Computed values

## ScAuGe (P63mc), -4.5% biaxial strain in the (0001) plane
GGA-PBEsol results
remark: doubtful
density of states within about 0.2 eV of the Fermi level: 0.223 states/eV per atom

## B2 RuZr
GGA-PBEsol results
density of states within about 0.2 eV of the Fermi level: 0.304 states/eV per atom
mean Fermi velocity: 6.448 10⁵ m/s
shear modulus (Hill average): 85.66 GPa
Young's modulus (Hill average): 224.7 GPa
elastic constant C11: 356.8 GPa
elastic constant C12: 120.0 GPa

## WHfC<sub>2</sub> (P-3m1, #164)
r²SCAN results
density of states within about 0.2 eV of the Fermi level: 0.360 states/eV per atom
mean Fermi velocity: 4.019 10⁵ m/s
Drude plasma energy (mean over directions): 3.861 eV
Drude plasma energy (in the basal plane): 3.919 eV
Drude plasma energy (along c): 3.743 eV
resistivity times mean free path, ρλ (mean over directions): 14.30 10⁻¹⁶ Ω m²

## ZrWC2 (P-6m2)
r²SCAN results
density of states within about 0.2 eV of the Fermi level: 0.148 states/eV per atom
Drude plasma energy (mean over directions): 3.407 eV
Drude plasma energy (in the basal plane): 2.860 eV
Drude plasma energy (along c): 4.297 eV
resistivity times mean free path, ρλ (mean over directions): 26.67 10⁻¹⁶ Ω m²
resistivity times mean free path, ρλ (in the basal plane): 37.92 10⁻¹⁶ Ω m²

## L12 Pt<sub>3</sub>Sc
LDA results
density of states within about 0.2 eV of the Fermi level: 0.657 states/eV per atom
mean Fermi velocity: 4.018 10⁵ m/s

## TaHfC<sub>2</sub> (P4/mmm, #123)
GGA-PBE results
density of states within about 0.2 eV of the Fermi level: 0.270 states/eV per atom
mean Fermi velocity: 7.934 10⁵ m/s

## AlRuNi (P3m1, #156), using the NiCuAl cell parameters
GGA-PBEsol results
density of states within about 0.2 eV of the Fermi level: 0.869 states/eV per atom
mean Fermi velocity: 2.541 10⁵ m/s
Drude plasma energy (mean over directions): 3.557 eV
Drude plasma energy (in the basal plane): 3.490 eV
Drude plasma energy (along c): 3.686 eV
resistivity times mean free path, ρλ (mean over directions): 12.07 10⁻¹⁶ Ω m²

## RuRh (P-3m1)
WC+SOC results
density of states within about 0.2 eV of the Fermi level: 0.996 states/eV per atom
mean Fermi velocity: 4.620 10⁵ m/s